Simulation summary

At the r2SCAN+SOC level, electrons in CaMg2N2 in P-3m1 shows a peak thermoelectric power factor per relaxation time at 300 K of 13 ×10¹⁰ W/(m K² s), a peak thermoelectric power factor per relaxation time at 600 K of 41 ×10¹⁰ W/(m K² s) and a peak thermoelectric power factor per relaxation time at 900 K of 73 ×10¹⁰ W/(m K² s).